HSE06 on r²SCAN geometries gives an extra Ag atom in organosilicate glass (SiCOH) with CH2 as a quarter of its bridges (charge -1, Fermi level at mid-gap, mean over cells' lowest sites) (remark: not checked against measurements; the glass is a bond-switching model) an E_sol (ref. free Ag atom) of 1.05 eV.

RPBE on r²SCAN geometries gives Ru on Ir's site in IrSi (Pnma) (remark: not checked against measurements) a dissolution energy of Ru with elemental bulk Ru and Ir as reference states of 0.35 eV.

PBEsol on r²SCAN geometries gives a Zr dopant on a Ta site in hexagonal Ta2AlC (No. 194) (remark: not checked against measurements) a dissolution energy of Zr with elemental bulk Zr and Ta as reference states of -0.38 eV.

optB86b-vdW on r²SCAN geometries predicts that a Zr dopant on a Si site in hexagonal NbSi2 (No. 180) (rich limits from the elemental reference phases or the onset of spontaneous vacancy formation, neglecting secondary compound phases) (remark: not checked against measurements) has a dissolution energy of Zr from bulk Zr (Nb-rich) of 0.95 eV and a dissolution energy of Zr from bulk Zr (Si-rich) of 1.75 eV.

HSE06 on r²SCAN geometries gives an extra Zn atom in amorphous SiBCN with 8% H (charge 0, mean over cells' lowest sites) (remark: not checked against measurements; the glass is a bond-switching model; the guest binds to a flaw of the glass in some cells; the glass settled further in some cells) an E_sol (ref. free Zn atom) of -2.15 eV.

DD-PBE0 on r²SCAN geometries predicts that an additional iridium atom in the amorphous Si2N2O matrix (defect charge +1, E_F at mid-gap, mean over cells (lowest-energy site in each)) (remark: not checked against measurements; a learned potential made the glass; the guest binds to a flaw of the glass in some cells) has an E_sol (ref. free Ir atom) of -2.73 eV.

r2SCAN predicts that an Os dopant on a Pd site in hexagonal Pd2Si (No. 189) (energetically preferred site among the inequivalent ones) (remark: not checked against measurements) has a dissolution energy of Os with elemental bulk Os and Pd as reference states of 1.52 eV.

r²SCAN+rVV10 on r²SCAN geometries predicts that an additional zinc atom in the amorphous SrTiO3 matrix (q = 0, ensemble mean over amorphous models, lowest-energy site in each) (remark: not checked against measurements; a learned potential made the glass) has a solution energy with respect to elemental bulk Zn of 1.51 eV and an E_sol (ref. free Zn atom) of -0.18 eV.

PBEsol on r²SCAN geometries predicts that an additional boron atom in the amorphous Ni50Zr50 matrix (optimized from starting points in the largest free-volume pockets, avg. over sites) (remark: not checked against measurements; a learned potential made the glass) has a solution energy with respect to elemental bulk B of -0.96 eV and an E_sol at the TS of the minimum-barrier hop (vs. bulk B) of -0.09 eV.

PBEsol on r²SCAN geometries gives an interstitial Pt atom in hexagonal Ti3SiC2 (No. 194) (remark: not checked against measurements) a Pt defect formation energy (reference: elemental bulk Pt) of 0.14 eV.

optB86b-vdW on r²SCAN geometries gives a Sc dopant on a Si site in cubic RuSi (No. 221) (rich limits from the elemental reference phases or the onset of spontaneous vacancy formation, neglecting secondary compound phases) (remark: not checked against measurements) a dissolution energy of Sc from bulk Sc (Ru-rich) of -1.63 eV and a dissolution energy of Sc from bulk Sc (Si-rich) of -1.02 eV.

r2SCAN gives a Ni dopant on a Ti site in orthorhombic TiSi (No. 62) (rich limits from the elemental reference phases or the onset of spontaneous vacancy formation, neglecting secondary compound phases) (remark: not checked against measurements) a dissolution energy of Ni from bulk Ni (Ti-rich) of 2.49 eV and a dissolution energy of Ni from bulk Ni (Si-rich) of 0.88 eV.

PBEsol on rescaled r²SCAN geometries gives an interstitial H atom in cubic NiSi2 (No. 225) (ground-state site, H source gas: H2) (remark: not checked against measurements) a heat of solution without zero-point correction of 1.27 eV and an impurity solution energy after r2SCAN zero-point correction of 1.28 eV.

r2SCAN predicts that Cl bound to the Ni vacancy in orthorhombic Ni2Si (No. 62) (Cl at V_Ni, lowest-energy of the inequivalent Ni sites, CN = 8 Ni, one Si shifted from its own sublattice to an Ni site, E_f of V_Ni included, μ_Cl from Cl2 gas, μ_Ni from pure Ni) (remark: not checked against measurements) has a heat of solution without zero-point correction of 4.90 eV and a solution energy E_sol including zero-point energy of 4.93 eV.

r²SCAN on r²SCAN+rVV10 geometries predicts that one He atom in amorphous phase of CaMgSi2O6 (most favorable site in one cell, center to nearest glass atom 2.59 Å before insertion, shortest contact after insertion 2.60 Å for He–Ca) (remark: not checked against measurements; a learned potential made the glass) has an insertion energy (from the gas phase, negative when bound) of 0.09 eV.

PBEsol on r²SCAN geometries predicts that an additional germanium atom in the amorphous Ta3N5 matrix (defect charge +2, E_F at mid-gap, mean over cells (lowest-energy site in each)) (remark: not checked against measurements; a learned potential made the glass; charge or spin leaves the guest in some cells) has a solution energy with respect to elemental bulk Ge of -1.01 eV and an E_sol (ref. free Ge atom) of -5.16 eV.

r²SCAN+rVV10 on r²SCAN geometries predicts that an interstitial Y in organosilicate glass (SiCOH) with CH2 making up a quarter of the inter-silicon bridges (defect charge +1, E_F at mid-gap, mean over cells (lowest-energy site in each)) (remark: not checked against measurements; the glass is a bond-switching model) has a solution energy with respect to elemental bulk Y of -0.69 eV and an E_sol (ref. free Y atom) of -5.02 eV.

PBEsol on r²SCAN geometries predicts that an interstitial Be atom in tetragonal TiAlN2 (No. 141) (ordered alloy) (remark: not checked against measurements) has a Be defect formation energy (reference: elemental bulk Be) of 4.13 eV.

r2SCAN predicts that an additional cobalt atom in the amorphous Nb2O5 matrix (q = 0, ensemble mean over amorphous models, lowest-energy site in each) (remark: not checked against measurements; a learned potential made the glass; charge or spin leaves the guest in some cells) has a solution energy with respect to elemental bulk Co of 0.79 eV and an E_sol (ref. free Co atom) of -3.83 eV.

r²SCAN+rVV10 on rescaled r²SCAN geometries predicts that F trapped at a vacancy of Si in ZrSi2 (Cmcm) (the lowest of the inequivalent Si sites, F next to 2 Zr and 3 Si, including the vacancy's formation, F taken from HF with release of H2, removed Si referred to the pure element) (remark: not checked against measurements) has a heat of solution without zero-point correction of 0.83 eV and an impurity solution energy after r2SCAN zero-point correction of 0.77 eV.

r²SCAN+rVV10 predicts that one triplet O2 molecule in amorphous phase of TiO2 (lowest-energy site in one cell, centered 2.49 Å from the nearest atom of the pristine glass, shortest O–O contact 2.69 Å) (remark: not checked against measurements; a learned potential made the glass; the search can miss sites where the gas takes an electron or reacts) has an insertion energy (from the gas phase, negative when bound) of 0.05 eV and a solution-energy zero-point correction ΔE_ZPE of 0.05 eV.

RPBE on r²SCAN geometries gives an extra Mg atom in amorphous Ta4N5 (relaxed from the largest voids, mean over sites) (remark: not checked against measurements; a learned potential made the glass; the glass settled further at some sites; an estimate, as the glass settled further at some sites) a solution energy with respect to elemental bulk Mg of 0.13 eV.

r2SCAN gives a Sc dopant on a Ti site in hexagonal Ti2AlC (No. 194) (remark: not checked against measurements) a dissolution energy of Sc with elemental bulk Sc and Ti as reference states of 0.74 eV.

optB86b-vdW on r²SCAN geometries gives Na on Nb's site in NbAl3 (I4/mmm) (rich limits set by the pure elements or spontaneous vacancies, ignoring other compounds) (remark: not checked against measurements) a dissolution energy of Na from bulk Na (Nb-rich) of 2.99 eV and a dissolution energy of Na from bulk Na (Al-rich) of 1.31 eV.

optB86b-vdW on r²SCAN geometries predicts that a Pd dopant on a W site in tetragonal WSi2 (No. 139) (remark: not checked against measurements; may not be converged with the cell's size) has a dissolution energy of Pd with elemental bulk Pd and W as reference states of 1.75 eV.

RPBE on r²SCAN geometries gives an additional antimony atom in the amorphous Ru50Ta50 matrix (optimized from starting points in the largest free-volume pockets, avg. over sites) (remark: not checked against measurements; a learned potential made the glass) a solution energy with respect to elemental bulk Sb of 0.54 eV and an E_sol at the TS of the minimum-barrier hop (vs. bulk Sb) of 2.04 eV.

r2SCAN gives an extra Ni atom in amorphous SiBCN with 8% H (charge +1, Fermi level at mid-gap, mean over cells' lowest sites) (remark: not checked against measurements; the glass is a bond-switching model; the guest binds to a flaw of the glass in some cells; charge or spin leaves the guest in some cells; the glass settled further in some cells) a solution energy with respect to elemental bulk Ni of 0.67 eV and an E_sol (ref. free Ni atom) of -3.92 eV.

optB86b-vdW on r²SCAN geometries predicts that a vanadium dopant on a Ta site in hexagonal TaSi2 (No. 180) (remark: not checked against measurements) has a dissolution energy of V with elemental bulk V and Ta as reference states of 0.20 eV.

r²SCAN+rVV10 on r²SCAN geometries gives an extra Rh atom in amorphous GeSe (charge +2, Fermi level at mid-gap, mean over cells' lowest sites) (remark: not checked against measurements; a learned potential made the glass) a solution energy with respect to elemental bulk Rh of -0.47 eV and an E_sol (ref. free Rh atom) of -6.26 eV.

r²SCAN on r²SCAN+rVV10 geometries gives one H2O molecule in amorphous phase of TiSi2O6 (most favorable site in one cell, center to nearest glass atom 2.28 Å before insertion, shortest contact after insertion 1.63 Å for H–O) (remark: not checked against measurements; a learned potential made the glass; bonds of the glass change) an insertion energy (from the gas phase, negative when bound) of -1.21 eV.

optB86b-vdW on r²SCAN geometries gives an Y dopant on a W site in hexagonal WC (No. 187) (remark: not checked against measurements; may not be converged with the cell's size) a dissolution energy of Y with elemental bulk Y and W as reference states of 3.74 eV.

PBEsol on r²SCAN geometries gives an additional cobalt atom in the amorphous Y2O3 matrix (defect charge +1, E_F at mid-gap, mean over cells (lowest-energy site in each)) (remark: not checked against measurements; a learned potential made the glass; the glass settled further in some cells) a solution energy with respect to elemental bulk Co of 1.32 eV and an E_sol (ref. free Co atom) of -4.50 eV.